According to r2SCAN meta-GGA, Sn2GeO6 (space group P42/mnm) has a magnetic moment per atom of 0.0 μ_B/atom.

In the lab, CuFeS2 (I-42d) shows a formation enthalpy of -45.5 kcal/mol, or -0.493 eV/atom (298 K). According to r2SCAN meta-GGA, tetragonal copper iron disulfide (space group P-4m2) has a ΔEf of -0.5 eV/atom.

At the r2SCAN meta-GGA level, monoclinic Nb30CsC15O6 (space group C2/m) shows a V/N of 15 Å³ per atom.

At the HSEsol level, hexagonal BeLi3Na3S4 (space group P63mc) shows a V/N of 17 Å³ per atom.